{"compound": "AgCrTe₂(112̄0)", "space_group": "R3̄m", "system": "t_film = 3.9 Å", "method": "DFT-PBEsol", "magnetization M [μB/atom]": 0.75}
{"compound": "NpPd2Ge2", "space_group": "I4/mmm", "system": "(100) surface, 8.2 Å film", "method": "HISS", "magnetization M [μB/atom]": 0.92}
{"compound": "CoPtCu₄(101̄0)", "space_group": "P3̄m1", "system": "t_film = 13.5 Å", "method": "r2SCAN+rVV10", "magnetization M [μB/atom]": 0.30}
{"compound": "Y5Ru2O12", "space_group": "C2/m", "method": "HLE17", "magnetization M [μB/atom]": 0.26}
{"compound": "YbFe₂(101̄0)", "space_group": "P6₃/mmc", "system": "t_film = 8.6 Å", "method": "DFT-PBEsol", "remark": "doubtful", "magnetization M [μB/atom]": 1.37}
{"compound": "CrIrAl2", "space_group": "Fm-3m", "system": "(110) surface, 4.2 Å film", "method": "DFT-HSE06", "magnetization M [μB/atom]": 1.09}
{"compound": "rocksalt uranium antimonide(001)", "system": "t_film = 9.1 Å", "method": "PBEsol+SOC", "magnetization M [μB/atom]": 1.11}
{"compound": "NiCuTe", "system": "(001)-oriented film, roughly 12 angstroms thick, using the ordered phase's crystallographic axes, outermost copper atoms replaced by manganese", "method": "DFT-HSE06", "magnetization M [μB/atom]": 0.72}